Crystal & System & Method & Remark & Energy of reaction for ligand uptake [eV] \\
\hline
α-AlF$_3$(01$\bar{1}$2), six-coordinated site & reaction Al(C2H5)* + F* + Zn(C2H5)2(g) → Al(C2H5)2* + ZnF(C2H5)(g) at a top Al atom (originally bonded to 6 F), 1.92 nm² cell & RPBE//r2SCAN+rVV10 & not checked against measurements; a state may be metastable & 2.28 \\